DFT results

* CuP15 [P-1]: r²SCAN+rVV10 electric field gradient (EFG) V_zz at copper nuclei -2.08 ×10²¹ V/m², η_Q(Cu) 0.18, Cu quadrupolar coupling constant C_Q (absolute value) 11.1 MHz, highest pure quadrupole resonance frequency of copper 5.56 MHz
* Ca3AgGa3Sn2 [P-62m]: r2SCAN electric field gradient (EFG) V_zz at calcium nuclei -1.16 ×10²¹ V/m², η_Q(Ca) 0.68, Ca quadrupolar coupling constant C_Q (absolute value) 1.14 MHz, highest pure quadrupole resonance frequency of calcium 0.233 MHz, electric field gradient (EFG) V_zz at silver nuclei -3.65 ×10²¹ V/m², η_Q(Ag) 0.00
* Mg8Ni2In3 [Cmmm]: r2SCAN electric field gradient (EFG) V_zz at nickel nuclei -1.81 ×10²¹ V/m², η_Q(Ni) 0.39, Ni quadrupolar coupling constant C_Q (absolute value) 7.09 MHz, highest pure quadrupole resonance frequency of nickel 3.63 MHz
* CsV3O(PO4)(P2O7)2 [Cm]: r²SCAN+U electric field gradient (EFG) V_zz at cesium nuclei -7.05 ×10²¹ V/m², η_Q(Cs) 0.43, Cs quadrupolar coupling constant C_Q (absolute value) 0.584 MHz, highest pure quadrupole resonance frequency of cesium 0.123 MHz
* Na5CuO4 [P4/nmm]: r2SCAN electric field gradient (EFG) V_zz at copper nuclei -5.03 ×10²¹ V/m², η_Q(Cu) 0.00, Cu quadrupolar coupling constant C_Q (absolute value) 26.8 MHz, highest pure quadrupole resonance frequency of copper 13.4 MHz, electric field gradient (EFG) V_zz at oxygen nuclei 12.3 ×10²¹ V/m², η_Q(O) 0.42
* SrMnO3 [P63mc]: r²SCAN+U electric field gradient (EFG) V_zz at strontium nuclei 3.86 ×10²¹ V/m², η_Q(Sr) 0.00, Sr quadrupolar coupling constant C_Q (absolute value) 28.5 MHz, highest pure quadrupole resonance frequency of strontium 4.74 MHz, electric field gradient (EFG) V_zz at manganese nuclei -2.12 ×10²¹ V/m², η_Q(Mn) 0.00
* Cs(HF)(H2PO4) [Pbca]: r2SCAN electric field gradient (EFG) V_zz at fluorine nuclei 14.7 ×10²¹ V/m², η_Q(F) 0.03
* ThAg5 [F-43m]: r2SCAN electric field gradient (EFG) V_zz at thorium nuclei 0.00 ×10²¹ V/m²
* Zr4MnBi [Pnma]: r2SCAN electric field gradient (EFG) V_zz at manganese nuclei -3.72 ×10²¹ V/m², η_Q(Mn) 0.63, Mn quadrupolar coupling constant C_Q (absolute value) 29.7 MHz, highest pure quadrupole resonance frequency of manganese 8.35 MHz, electric field gradient (EFG) V_zz at bismuth nuclei -9.69 ×10²¹ V/m², η_Q(Bi) 0.41
* La2IrPt4Ga3 [P-4m2]: r2SCAN electric field gradient (EFG) V_zz at lanthanum nuclei 3.69 ×10²¹ V/m², η_Q(La) 0.58, La quadrupolar coupling constant C_Q (absolute value) 18.4 MHz, highest pure quadrupole resonance frequency of lanthanum 3.80 MHz
* Y2CoNiZn [Imm2]: r2SCAN electric field gradient (EFG) V_zz at yttrium nuclei 4.74 ×10²¹ V/m², η_Q(Y) 0.59, electric field gradient (EFG) V_zz at cobalt nuclei -1.46 ×10²¹ V/m², η_Q(Co) 0.80, Co quadrupolar coupling constant C_Q (absolute value) 14.9 MHz, highest pure quadrupole resonance frequency of cobalt 2.97 MHz
* Rh2ZnGa [P4/mmm]: r2SCAN electric field gradient (EFG) V_zz at gallium nuclei 1.34 ×10²¹ V/m², η_Q(Ga) 0.00, Ga quadrupolar coupling constant C_Q (absolute value) 5.53 MHz, highest pure quadrupole resonance frequency of gallium 2.77 MHz
* TiPTe [Immm]: r2SCAN electric field gradient (EFG) V_zz at tellurium nuclei 13.2 ×10²¹ V/m², η_Q(Te) 0.50
* Y3Zr3CuTe2 [P-62m]: r2SCAN electric field gradient (EFG) V_zz at copper nuclei -2.78 ×10²¹ V/m², η_Q(Cu) 0.00, Cu quadrupolar coupling constant C_Q (absolute value) 14.8 MHz, highest pure quadrupole resonance frequency of copper 7.39 MHz, electric field gradient (EFG) V_zz at tellurium nuclei -8.77 ×10²¹ V/m², η_Q(Te) 0.00
* Sr3In2P4 [C2/c]: r²SCAN+rVV10 electric field gradient (EFG) V_zz at indium nuclei 3.15 ×10²¹ V/m², η_Q(In) 0.63, In quadrupolar coupling constant C_Q (absolute value) 58.8 MHz, highest pure quadrupole resonance frequency of indium 9.47 MHz
* TlAgScCl6 [C2]: r²SCAN+rVV10 electric field gradient (EFG) V_zz at thallium nuclei -2.18 ×10²¹ V/m², η_Q(Tl) 0.84, electric field gradient (EFG) V_zz at silver nuclei -8.21 ×10²¹ V/m², η_Q(Ag) 0.12, electric field gradient (EFG) V_zz at scandium nuclei -1.48 ×10²¹ V/m², η_Q(Sc) 0.54
* CsAg2TiCl8 [P-1]: r²SCAN+rVV10 electric field gradient (EFG) V_zz at cesium nuclei 5.93 ×10²¹ V/m², η_Q(Cs) 0.52, Cs quadrupolar coupling constant C_Q (absolute value) 0.492 MHz, highest pure quadrupole resonance frequency of cesium 0.103 MHz, electric field gradient (EFG) V_zz at silver nuclei -2.87 ×10²¹ V/m², η_Q(Ag) 0.96
* CaPtCu [Imma]: r2SCAN electric field gradient (EFG) V_zz at calcium nuclei -0.80 ×10²¹ V/m², η_Q(Ca) 0.67, Ca quadrupolar coupling constant C_Q (absolute value) 0.793 MHz, highest pure quadrupole resonance frequency of calcium 0.162 MHz, electric field gradient (EFG) V_zz at copper nuclei -6.01 ×10²¹ V/m², η_Q(Cu) 0.79
* Rh3IrZn2 [P4/mmm]: r2SCAN electric field gradient (EFG) V_zz at zinc nuclei -1.52 ×10²¹ V/m², η_Q(Zn) 0.00, Zn quadrupolar coupling constant C_Q (absolute value) 4.50 MHz, highest pure quadrupole resonance frequency of zinc 1.35 MHz
* K2MgInCl6 [R-3m]: r²SCAN+rVV10 electric field gradient (EFG) V_zz at magnesium nuclei 0.89 ×10²¹ V/m², η_Q(Mg) 0.00, Mg quadrupolar coupling constant C_Q (absolute value) 4.27 MHz, highest pure quadrupole resonance frequency of magnesium 1.28 MHz
* RbBeRhSe3 [Cmcm]: r2SCAN electric field gradient (EFG) V_zz at rubidium nuclei 4.12 ×10²¹ V/m², η_Q(Rb) 0.75, Rb quadrupolar coupling constant C_Q (absolute value) 13.3 MHz, highest pure quadrupole resonance frequency of rubidium 7.25 MHz, electric field gradient (EFG) V_zz at beryllium nuclei -0.23 ×10²¹ V/m², η_Q(Be) 0.84
* Y2V4Ga3C3 [C2/c]: r2SCAN electric field gradient (EFG) V_zz at yttrium nuclei 3.47 ×10²¹ V/m², η_Q(Y) 0.65
* Rh(NH3)3Cl3 [P21/m]: r²SCAN+rVV10 electric field gradient (EFG) V_zz at rhodium nuclei -0.32 ×10²¹ V/m², η_Q(Rh) 0.77
* LaAtBr [Cmcm]: r²SCAN+rVV10 electric field gradient (EFG) V_zz at lanthanum nuclei 5.57 ×10²¹ V/m², η_Q(La) 0.11, La quadrupolar coupling constant C_Q (absolute value) 27.7 MHz, highest pure quadrupole resonance frequency of lanthanum 5.94 MHz, electric field gradient (EFG) V_zz at astatine nuclei 2.05 ×10²¹ V/m², η_Q(At) 0.09
* NiMnTaO6 [P42nm]: r²SCAN+U electric field gradient (EFG) V_zz at nickel nuclei -6.35 ×10²¹ V/m², η_Q(Ni) 0.10, Ni quadrupolar coupling constant C_Q (absolute value) 24.9 MHz, highest pure quadrupole resonance frequency of nickel 12.5 MHz, electric field gradient (EFG) V_zz at manganese nuclei 1.91 ×10²¹ V/m², η_Q(Mn) 0.85
* LaAuAl [Pnma]: r2SCAN electric field gradient (EFG) V_zz at lanthanum nuclei 9.35 ×10²¹ V/m², η_Q(La) 0.50, La quadrupolar coupling constant C_Q (absolute value) 46.6 MHz, highest pure quadrupole resonance frequency of lanthanum 9.72 MHz, electric field gradient (EFG) V_zz at aluminum nuclei 0.79 ×10²¹ V/m², η_Q(Al) 0.57
* Cs2TiPo3 [Cmcm]: r²SCAN+rVV10 electric field gradient (EFG) V_zz at cesium nuclei 6.15 ×10²¹ V/m², η_Q(Cs) 0.51, Cs quadrupolar coupling constant C_Q (absolute value) 0.510 MHz, highest pure quadrupole resonance frequency of cesium 0.106 MHz, electric field gradient (EFG) V_zz at titanium nuclei -1.34 ×10²¹ V/m², η_Q(Ti) 0.51
* RbLiUTe3 [Cmcm]: r²SCAN+rVV10 electric field gradient (EFG) V_zz at rubidium nuclei 0.68 ×10²¹ V/m², η_Q(Rb) 0.26, Rb quadrupolar coupling constant C_Q (absolute value) 2.20 MHz, highest pure quadrupole resonance frequency of rubidium 1.11 MHz, electric field gradient (EFG) V_zz at lithium nuclei -0.034 ×10²¹ V/m², η_Q(Li) 0.92
* Zr2Cr2Ge2C [C2/m]: r2SCAN electric field gradient (EFG) V_zz at zirconium nuclei 3.57 ×10²¹ V/m², η_Q(Zr) 0.92, Zr quadrupolar coupling constant C_Q (absolute value) 15.2 MHz, highest pure quadrupole resonance frequency of zirconium 4.07 MHz, electric field gradient (EFG) V_zz at chromium nuclei 4.32 ×10²¹ V/m², η_Q(Cr) 0.86
* Mg3Rh2Ga9 [Immm]: r2SCAN electric field gradient (EFG) V_zz at rhodium nuclei -0.80 ×10²¹ V/m², η_Q(Rh) 0.23
* Sr2GeTe2S2 [P21/m]: r²SCAN+rVV10 electric field gradient (EFG) V_zz at germanium nuclei -1.45 ×10²¹ V/m², η_Q(Ge) 0.15, Ge quadrupolar coupling constant C_Q (absolute value) 6.87 MHz, highest pure quadrupole resonance frequency of germanium 1.14 MHz, electric field gradient (EFG) V_zz at sulfur nuclei 12.6 ×10²¹ V/m², η_Q(S) 0.10
* Ag2ZnSiSe4 [I-4]: r2SCAN electric field gradient (EFG) V_zz at selenium nuclei 23.9 ×10²¹ V/m², η_Q(Se) 0.42